Calculated properties

With binary-encounter-Bethe (BEB) theory on G0W0 levels//ωB97X-D3(BJ), we obtain for gaseous SbH2(NCO) (name: dihydrido(isocyanato)antimony) (remark: not checked against measurements) an electron energy at the ionization cross section maximum of 74 eV.